First-principles data

| Crystal | Symmetry | Theory | Formation energy from the elements [eV per atom] |
|---|---|---|---|
| Li₂SrHg₂ | I4/mmm | DFT-PBEsol | -0.4 |
| Li₂Tl₂SiO₄ | P2₁ | DFT (r2SCAN) | -2.0 |
| TlBi3O4I2 | Amm2 | DFT (r2SCAN) | -1.1 |
| Y₂TiSb₃ | R3̄m | DFT-PBE | -0.9 |
| MgNi₂Ge₂ | I4/mmm | DFT-PBE | -0.2 |
| CsPdSn | P2₁/m | DFT (r2SCAN) | -0.4 |
| RbIBr₂ | R3̄m | r2SCAN+rVV10 | -1.1 |
| K₃(PF₆)₂I | R3̄c | r2SCAN+rVV10 | -2.9 |
| Bi₂CdS₄ | C2/m | r2SCAN+D4 | -0.6 |
| ThNF | R3̄m | hybrid DFT (HSE06) | -3.0 |
| Rb₂I₃Br | Cmcm | r2SCAN+rVV10 | -1.2 |
| RaSnS₂ | C2/m | r2SCAN+rVV10 | -1.4 |
| Ba₃Ga₃Si₂AsO₁₄ | P321 | DFT-PBEsol | -2.5 |
| KSb(BF₄)F₃ | R3m | r2SCAN+rVV10 | -2.9 |
| Mg₂Pt₂Al₅B | P4/mbm | DFT (r2SCAN) | -0.3 |
| NbNiB | Cmcm | DFT (r2SCAN) | -0.6 |
| Be2AlAsSe2 | Pmn21 | DFT (r2SCAN) | -0.8 |
| Rb10CdBr12F48 | P422 | r2SCAN+rVV10 | -1.7 |
| NbV₂O₆(PO₄) | P4/n | r2SCAN+rVV10 | -2.6 |
| Rb₂V₄O₁₁ | P2 | DFT (r2SCAN) | -2.5 |
| PrPt₄B | P6/mmm | DFT-PBEsol | -0.8 |
| KAcNb₂O₆ | P4/mmm | DFT (r2SCAN) | -3.0 |
| perovskite BiRhO₃ | - | DFT (r2SCAN) | -1.1 |
| NaTlO | P3m1 | DFT (r2SCAN) | -1.1 |